Computed values

ωB97M-V//ωB97X-D3(BJ) run on cleavage of free NHBr⁺ into NBr and H with the charge retained on the H fragment (remark: not checked against measurements; a ground state's spin is unsure) finished: D(0 K) = 6.73 eV
ωB97M-V//ωB97X-D3(BJ) run on gas-phase dissociation Ir(CNMe)⁺ → Ir⁺ + CNMe, CNMe: methyl isocyanide (remark: not checked against measurements; a ground state's spin is unsure) finished: D(0 K) = 4.24 eV